First-principles data

When the etch step (*O)2SiCl2 + Cl2(g) → (*O)SiCl3 + *OCl (Cl2 breaking the Si-O back bond; once the site has reacted with 1 HCl) on α-cristobalite SiO2(101) with 4.9 Cl per nm² (1.63 nm² cell) is calculated with RPBE//r2SCAN+rVV10 (remark: not checked against measurements), the adsorption energy before reaction (negative if bound) is 0.22 eV and the reaction energy (from the separated reactants to the product) is 2.00 eV.

When the etch step (*Si)Si(OH)3 + HF(g) → *SiH + SiF(OH)3(g) (HF breaking the last Si-Si back bond; once the site has reacted with 2 H2O) on (110) surface of silicon with every outermost atom terminated by a single hydrogen atom (1.25 nm² surface cell) is calculated with r2SCAN+rVV10 (remark: not checked against measurements), the adsorption energy before reaction (negative if bound) is -0.51 eV.

When the etch step (*Ge)2(*GeH)Ge(SH) + H2O(g) → (*Ge)2Ge(OH)(SH) + *GeH2 (H2O breaking the Ge-Ge dimer bond) on Ge(100)-(2×1):H,SH in which every dimer carries one SH and one H and every SH sits on the same side of the row (at the site Ge, initially S at 2.26 Å and Ge at 2.45, 2.46, 2.50 Å, surface cell of 1.28 nm²) is calculated with rev-vdW-DF2//r2SCAN+rVV10 (remark: not checked against measurements), the adsorption energy before reaction (negative if bound) is -0.37 eV and the reaction energy (from the separated reactants to the product) is 0.09 eV.

When the reaction SiH2Cl2(g) → SiH2Cl* + Cl* (dissociative adsorption; SiH2Cl goes to the Ga atom and Cl to the N atom) at two top atoms that face each other across a trough (bare Ga and bare N) on clean GaN(101̄0) surface (1.32 nm² surface cell) is calculated with ωB97M-V//r2SCAN+rVV10 (remark: not checked against measurements), the adsorption energy before reaction (negative if bound) is -0.80 eV and the reaction energy (from the separated reactants to the product) is 1.03 eV.